Simulation summary

[HSE06 ΔSCF on r2SCAN+rVV10 geometries] bare Si(111), with adatoms and rest atoms (2×2), Si atom (bonded to 3 C and N) of intact adsorbed SiMe3(NMe2), at a coverage of 0.65/nm² (remark: its lab check passed, but had no case like this; the real surface's full reconstruction is left out): Si 2p3/2 core-level binding energy (CLBE, from the surface's pre-adsorption vacuum level, aligned to one measured peak) = 106.85 eV, ΔBE(Si 2p3/2) vs. the substrate peak = 2.74 eV
[HSE06 ΔSCF on r2SCAN+rVV10 geometries] α-cristobalite SiO2(101) with 4.9 F per nm², surface Si atom (bonded to 3 O, and to N of the adsorbate; 1.8 Å below the adsorbate-free surface's top heavy atom) beside reacted Zr(NMe2)4 (split into C6H18FN3Zr (with F from the slab, on O and Si) and C2H6N (on Si)), coverage 0.61 per nm² (remark: its lab check passed, but had no case like this; other products may be lower): Si 2p3/2 core-level binding energy (CLBE, from the surface's pre-adsorption vacuum level, aligned to one measured peak) = 109.19 eV, ΔBE(Si 2p3/2) vs. the substrate peak = -0.66 eV
[r2SCAN ΔSCF on r2SCAN+rVV10 geometries] Si₀.₅Ge₀.₅(100) passivated with OH on the Si end and H on the Ge end of every dimer, switching sides from one dimer to the next in the row, surface Si atom (bonded to O and 2 Ge, and to O of the adsorbate; 1.2 Å below the adsorbate-free surface's top heavy atom) beside adsorbed atomic O, at a coverage of 0.82/nm² (remark: one random arrangement of the alloy; a bond of the surface opens): Si 2p3/2 core-level binding energy (CLBE, from the surface's pre-adsorption vacuum level, aligned to one measured peak) = 105.29 eV, ΔBE(Si 2p3/2) vs. the substrate peak = 1.65 eV, initial-state contribution to the Si 2p3/2 core-level shift relative to the substrate peak = 0.87 eV, screening component of the substrate-referenced silicon 2p3/2 binding-energy shift = 0.78 eV